{"compound": "Al2Co3Ti2", "space_group": "#160", "system": "(11-20) slab, film thickness 6.9 Å", "method": "PBEsol", "remark": "doubtful: two programs disagree under PBEsol", "net magnetization [Bohr magnetons per atom]": 0.14}
{"compound": "CaF6Mn", "space_group": "#12", "system": "(100) slab, film thickness 11.7 Å", "method": "HSE06", "net magnetization [Bohr magnetons per atom]": 0.38}
{"compound": "UCuSb2", "space_group": "P4/nmm", "method": "N12", "net magnetization [Bohr magnetons per atom]": 0.61}
{"compound": "AsMnO8Y2", "space_group": "#119", "system": "(100) slab, film thickness 3.5 Å", "method": "HSE06", "net magnetization [Bohr magnetons per atom]": 0.17}